| Formula | Symmetry | Case | Theory | Remark | Result | experimental value |
|---|---|---|---|---|---|---|
| FeGe2 | I4/mcm | Ta substituting for Ge, 1 in 16 | OFR2 | doubtful: it includes the strain energy of another functional's geometry | ΔE_sub 0.0 eV | - |
| MgPt2Si2 (magnesium platinum silicide) | C2/m | (100) surface, 9.9 Å slab | DFT (PBEsol) | - | workfunction 4.2 eV | - |
| Zn2In2S5 | R3m | sheet, 1 layer | r²SCAN+SOC | doubtful: it includes the strain energy of another functional's geometry | formation energy from the elements -0.7 eV atom⁻¹ | - |
| Pt2Pd7 | P-31m | (11-20) surface, 7.1 Å film | DFT (PBEsol) | - | workfunction 5.2 eV | - |
| ScSbTe | Pnma | - | PET-OMAD-S (machine-learned potential) | - | G_H 40.05 GPa; aggregate Young's modulus Y (VRH) 100.1 GPa; Poisson's ratio (Hill) 0.249; longitudinal wave velocity of the polycrystalline aggregate 4.243 km s⁻¹; polycrystalline transverse sound velocity 2.452 km s⁻¹; Debye temperature from elastic wave velocities 279.2 K | - |
| BaMgAgGe2 (barium magnesium silver germanide) | I-4m2 | In replacing Ge, substituted fraction x = 1/18 | vdW-DF-cx | - | mean density of states in a window of roughly ±0.4 eV centred on E_F 0.291 states/eV per atom | - |
| Ir2CuZn intermetallic | P4mm | (110) surface, 5.7 Å slab | BEEF-vdW | doubtful: it includes the strain energy of another functional's geometry | surface energy σ 2.1 J/m² | - |
| chalcopyrite MgSiP2 | I-42d | Cd replacing Mg, substituted fraction x = 1/16 | HSE06 hybrid DFT | - | computed largest spacing between adjacent energy levels near the Fermi level 1.988 eV; computed E_LUMO − E_HOMO 1.988 eV | undoped MgSiP2 (chalcopyrite, I-42d): band gap = 2.03 eV |